| Formula | System | Functional | Remark | Bader charge of In (ground state) [e] | Bader charge of In (with the core hole, counting its charge) [e] | Adsorbate's gain of Bader electrons with the core hole (which overstates the charge transfer) |
|---|---|---|---|---|---|---|
| clean Ir(111) | In atom (in Cl2In; bonded to 2 Cl, and to 3 Ir of the surface) of reacted InCl3 (split into Cl2In (on Ir) and Cl (on Ir)), adsorption density 0.98 nm⁻² | r²SCAN on r²SCAN+rVV10 geometries | other products may be lower | 1.16 | 1.26 | 0.90 |